Computed values

OFR2 run on YScPd (P31m), neutral Pd vacancy (9-fold site), 27-atom cell finished: density of states within about 0.4 eV of the Fermi energy = 1.146 states/eV per atom